DFT results

## trigonal Mg$_{2}$B (space group P$\bar{3}$m1, No. 164)
GGA-PBEsol results
heat of formation: -0.1 eV per atom

## In2PbGeTe2 (space group Cm), +3% biaxial strain in the (001) plane, other dimensions held
rVV10 results
strain energy: 13.37 meV per atom
average in-plane stress (tensile positive): 1.861 GPa

## rhombohedral Cd$_{2}$Pb$_{2}$SnS$_{5}$ (space group R3m, No. 160)
GGA-PBEsol results
cell volume per atom: 23 Å3/atom

## rhombohedral MgSn$_{5}$ (space group R32, No. 155)
PET-OMAD-S (machine-learned potential) results
cell volume per atom: 25 Å3/atom

## Ti2S (space group P63/mmc)
r²SCAN results
density of states within about 0.2 eV of the Fermi energy: 0.656 states/eV per atom

## rhombohedral Ga$_{2}$B$_{5}$As$_{2}$Sb$_{5}$ (space group R3m, No. 160)
GGA-PBEsol results
heat of formation: 0.3 eV per atom

## BiSb3S6 (space group Cm)
HSE06+D3(BJ) results
calculated smallest direct gap: 1.102 eV

## hexagonal WNi$_{2}$ (space group P6/mmm, No. 191)
LAK results
density of states within about 0.2 eV of the Fermi energy: 0.749 states/eV per atom
average Fermi velocity: 4.327 10⁵ m/s

## Ca2Cu3Sn (space group R-3m), on the lattice of Ca2Pt3Sn
optB88-vdW results
density of states within about 0.2 eV of the Fermi energy: 0.446 states/eV per atom

## trigonal ScInAlN$_{3}$ (space group P3m1, No. 156), 8 GPa
HSE06+BSE results
index of refraction at 589 nm (excitons included): 2.757

## tetragonal Rb$_{2}$CaCl$_{2}$I$_{2}$ (space group I4/mmm, No. 139), 1.5 GPa
LMBJ results
calculated smallest direct gap: 5.276 eV

## K5PS (space group P4/mmm)
evGW@r²SCAN results
calculated bandgap energy: 1.9 eV